crystal  case  method  remark  result
bare (10$\bar{1}$0) surface of β-Si$_{3}$N$_{4}$  etch step F2(g) → 2 F (each on 1 Si), with the surface's N-Si and N-Si and N-Si parted (F2 breaking its F-F bond), 1.32 nm² supercell  r²SCAN+rVV10  -  computed thin-slab bandgap (before the etch step, surface states included) 1.86 eV; computed electronic gap of the thin slab model with surface-bound products, counting surface states 1.17 eV
α-cristobalite SiO$_{2}$(101) with a single-silanol surface concentration of 4.9 × 10¹⁴ cm⁻²  reaction O-Al(NMe2)2* + H2O → O-Al(NMe2)(OH)* + HNMe2 (co-reactant's ligand exchange; following O-H* + Al(NMe2)3 → O-Al(NMe2)2* + HNMe2; the grafted Al is bonded to one O and one OH of the surface), 1.63 nm² surface cell  r²SCAN+rVV10  -  computed electronic gap of the thin slab model with its surface states prior to the reaction step 4.16 eV; computed HOMO–LUMO gap of the thin slab at the TS (including surface states) 4.27 eV
Ge(100)-(2×1), with one H on each dimer atom  etch step (*Ge)2Ge(OH)2 + HF(g) → (*Ge)GeF(OH)2 + *GeH (HF breaking the Ge-Ge back bond; once the site has reacted with 1 H2O), 1.28 nm² cell  HSE06-D3(BJ)//r²SCAN+rVV10  its k-points omit Γ, so the gap may be too wide  computed thin-slab bandgap (before the etch step, surface states included) 1.81 eV; E$_{HOMO}$ (slab, before reaction, vs. vacuum) -5.14 eV; vacuum-referenced lowest unoccupied eigenvalue of the slab prior to the step -3.34 eV; computed HOMO–LUMO gap of the thin slab at the transition state, including surface states 1.76 eV; computed electronic gap of the thin slab model with surface-bound products, counting surface states 1.85 eV
Si0.5Ge0.5(100), with OH on each dimer's Si and H on its Ge, on alternate sides of the row  etch step (*Ge)2(*GeH)Si(OH) + H2O(g) + H2O(g) → (*Ge)(*GeH)Si(OH)2 + *GeH + H2O(g) (H2O breaking the Si-Ge back bond, with a second H2O as the proton's relay), at the Si that starts bonded to O at 1.66, Ge at 2.39, Ge at 2.39 and Ge at 2.46 Å, whose 2.39 Å bond breaks, 1.22 nm² cell  HSE06-D3(BJ)//r²SCAN+rVV10  its k-points omit Γ, so the gap may be too wide; one random arrangement of the alloy  computed thin-slab bandgap (before the etch step, surface states included) 1.89 eV; E$_{HOMO}$ (slab, before reaction, vs. vacuum) -4.99 eV; vacuum-referenced lowest unoccupied eigenvalue of the slab prior to the step -3.10 eV; computed HOMO–LUMO gap of the thin slab at the transition state, including surface states 1.72 eV; computed HOMO–LUMO gap of the thin slab after the step (including surface states, any gaseous product removed) 2.03 eV; highest occupied eigenvalue of the reacted slab, referenced to the vacuum level, with no gas-phase products present -4.91 eV
wurtzite ZnO(0001) fluorinated with 5.6 bridging F nm⁻²  etch step *ZnF + HCl(g) → *ZnF-Cl + H (on 1 F), where Cl is shared with Zn (HCl splitting its H-Cl bond), one Zn whose initial neighbour distances are O 1.93, O 1.93, O 1.94, F 2.07 Å, in a 1.08 nm² cell  HSE06-D3(BJ)//r²SCAN+rVV10  the polar slab has an unscreened field  computed thin-slab bandgap (before the etch step, surface states included) 2.91 eV; E$_{HOMO}$ (slab, before reaction, vs. vacuum) -7.64 eV; vacuum-referenced lowest unoccupied eigenvalue of the slab prior to the step -4.73 eV; computed electronic gap of the thin slab model with surface-bound products, counting surface states 2.94 eV
monolayer MoS$_{2}$ with one in 16 top-layer S atoms missing  etch step SF4(g) → F (on 3 Mo) + SF3 (near the surface, with no covalent bond to it) (SF4 breaking its S-F bond), 1.40 nm² supercell  HSE06-D3(BJ)//r²SCAN+rVV10  its k-points omit Γ, so the gap may be too wide  computed thin-slab bandgap (before the etch step, surface states included) 1.68 eV; E$_{HOMO}$ (slab, before reaction, vs. vacuum) -6.28 eV; vacuum-referenced lowest unoccupied eigenvalue of the slab prior to the step -4.60 eV; computed HOMO–LUMO gap of the thin slab at the transition state, including surface states 1.12 eV
Si(100) p(2×2) with buckled dimers and no adsorbates  reaction AlEt3 → AlEt2* + Et* (dissociative adsorption), 1.18 nm² surface cell  HSE06-D3(BJ)//r²SCAN+rVV10  its k-points omit Γ, so the gap may be too wide  computed electronic gap of the thin slab model with its surface states prior to the reaction step 0.80 eV; pre-reaction HOMO level of the slab relative to E$_{vac}$ -5.50 eV; lowest unoccupied eigenvalue of the slab prior to the step (E$_{vac}$ = 0) -4.70 eV; computed E$_{gap}$ (thin slab, incl. surface states, products adsorbed) 1.00 eV
hydroxylated α-Al$_{2}$O$_{3}$(1$\bar{1}$02) slab with a terminal OH density of 4.1 nm⁻² and a bridging OH density of 4.1 nm⁻²  etch step *Al + *OH + HCl(g) → *Al-Cl + H2O(g) (HCl turning OH into H2O), 1.22 nm² supercell  HSE06-D3(BJ)//r²SCAN+rVV10  -  computed thin-slab bandgap (before the etch step, surface states included) 6.15 eV; E$_{HOMO}$ (slab, before reaction, vs. vacuum) -7.38 eV; vacuum-referenced lowest unoccupied eigenvalue of the slab prior to the step -1.23 eV; computed HOMO–LUMO gap of the thin slab after the step (including surface states, any gaseous product removed) 5.84 eV; highest occupied eigenvalue of the reacted slab, referenced to the vacuum level, with no gas-phase products present -7.56 eV; lowest unoccupied energy level of the slab relative to vacuum after the reaction step and removal of any gaseous product -1.72 eV